Calculated properties

With DFT (r2SCAN), we obtain for GdGa<sub>4</sub> in No. 74 a max. atomic moment of 7.09 μ_B, a magnetisation μ<sub>0M</sub> of 0.00 T, a magnitude of the spin polarisation of the Fermi-level density of states of 0.00 % and a FM stabilisation energy against the most favourable competing order of -21 meV per magnetic atom.
With r2SCAN+U, we obtain for Y2MnFeO6 in P21/c a max. atomic moment of 3.94 μ_B and a FM stabilisation energy against the most favourable competing order of -73 meV per magnetic atom.
With DFT (r2SCAN), we obtain for TaNi<sub>15</sub>Sb<sub>4</sub> in No. 123 (remark: the magnetic order is undecided) a max. atomic moment of 0.24 μ_B, a magnetisation μ<sub>0M</sub> of 0.11 T, a magnitude of the spin polarisation of the Fermi-level density of states of 6 % and a FM stabilisation energy against the most favourable competing order of 0.0 meV per magnetic atom.
Calculations on Mn<sub>2</sub>Fe<sub>3</sub>Al<sub>4</sub> in No. 164 with DFT (r2SCAN) yield a max. atomic moment of 3.29 μ_B, a magnetisation μ<sub>0M</sub> of 1.33 T, a magnitude of the spin polarisation of the Fermi-level density of states of 31 % and a FM stabilisation energy against the most favourable competing order of 73 meV per magnetic atom.